Simulation summary

AlAs, biaxially strained by -2.25% in the (001) plane, cell otherwise fixed | LDA | total energy per atom referenced to zero strain: 12.44 meV atom⁻¹ | avg. in-plane stress (+ = tension): -4.160 GPa
cubic BN, under uniaxial strain of -3% in the [110] direction | GGA-PBEsol | total energy per atom referenced to zero strain: 15.99 meV atom⁻¹ | stress along the uniaxial loading direction (positive for tension): -29.68 GPa
GaAs, biaxially strained by -1% in the (001) plane | GGA-PBE | total energy per atom referenced to zero strain: 1.595 meV atom⁻¹ | avg. in-plane stress (+ = tension): -1.090 GPa
Ba2N (R-3m), +3% biaxial strain in the (0001) plane, other dimensions held | SevenNet-l3i5 (machine-learned potential) | total energy per atom referenced to zero strain: 11.25 meV atom⁻¹ | avg. in-plane stress (+ = tension): 1.579 GPa
2H-SiC (P63mc), -0.8% biaxial strain in the (0001) plane | PBE+D3(BJ) | total energy per atom referenced to zero strain: 2.501 meV atom⁻¹ | avg. in-plane stress (+ = tension): -4.859 GPa
wurtzite ZnTe, +2.4% uniaxial deformation along [0001], cell otherwise fixed | GGA-PBEsol | total energy per atom referenced to zero strain: 4.310 meV atom⁻¹ | stress along the uniaxial loading direction (positive for tension): 2.307 GPa